Calculated properties

clean m-HfO₂(001), surface Hf atom (bonded to 6 O, and to Cl of the adsorbate; 1.2 Å below the adsorbate-free surface's top heavy atom) beside intact adsorbed TaCl5, coverage 0.95 × 10¹⁴ cm⁻² by r2SCAN on r2SCAN+rVV10 geometries (remark: the surface is metastable, as it has a lower form; at best metastable, as a reacted form is lower) → Hf Bader charge (ground state) 2.63 e, Bader charge of Hf with the core hole (hole charge included) 2.76 e